Simulation summary

HSE06@PBE run on hexagonal GaInO3 (10-10) surface, 8.6 Å slab finished: valence band maximum below the vacuum level = 7.33 eV